First-principles data

[DFT-LDA] ZrSeTe (P1̄, No. 2): DOS within ~0.4 eV of EF = 0.230 states/eV per atom
[MACE-MPA-0 (machine-learned potential)] V6MoFe (Pm-3): formation energy per atom = -0.04 eV atom⁻¹
[GGA-PBEsol] FeCo₃Pt (P2₁/m, No. 11), at a pressure of 12 GPa: mean atomic volume = 11.1 Å³/atom
[HSE] Hf₄Co₂NiPt (Pm, No. 6): DOS within ~0.2 eV of EF = 0.460 states/eV per atom